Computed values

Task: estimate the PET-OMAD-S+D3(BJ) (machine-learned potential) result for MoWS₂Se₂ (P6̄m2) (1/1 superlattice).
Answer: shear modulus (Hill average) 52.16 GPa, Young's modulus (Hill average) 128.3 GPa, elastic constant C11 228.6 GPa, elastic constant C12 57.38 GPa, elastic constant C13 24.92 GPa and elastic constant C33 103.5 GPa

Task: estimate the rev-vdW-DF2 result for an ultrathin sheet of WSe₂ (bilayer, parallel stacking, Se over W).
Answer: ionization energy 5.26 eV

Q: What does revPBE give for NaTi₂O₃ (P3̄m1) (remark: doubtful: it includes the strain energy of another functional's geometry)?
A: The formation energy is -2.27 eV/atom.

Task: estimate the PET-OMat-S (machine-learned potential) result for TiTaNbC3 (P3m1).
Answer: shear modulus (Hill average) 176.0 GPa, Young's modulus (Hill average) 436.6 GPa, elastic constant C11 510.9 GPa, elastic constant C12 158.8 GPa, elastic constant C13 177.5 GPa and elastic constant C33 473.4 GPa

Q: What does PET-MAD-S 1.6+D3(BJ) (machine-learned potential) give for a sheet of MgI2 (two layers, parallel, I over I)?
A: The binding energy of the two layers is 0.127 J/m².

Q: What does PET-MAD-S 1.6 (machine-learned potential) give for Cs2SnBr3Cl3 (R-3m) (2 + 2 superlattice)?
A: The shear modulus (Hill average) is 5.94 GPa, the Young's modulus (Hill average) is 15.20 GPa, the Poisson's ratio (Hill average) is 0.279, the longitudinal speed of sound in a polycrystal is 2.225 km/s, the transverse speed of sound in a polycrystal is 1.232 km/s and the elastic Debye temperature is 125.6 K.

Q: What does DFT-PBEsol give for InAlP2 (P-4m2)?
A: The volume is 22.7 Å³/atom.

Q: What does DFT-PBE give for FeCo₃ (Pmm2)?
A: The formation energy is 0.05 eV/atom.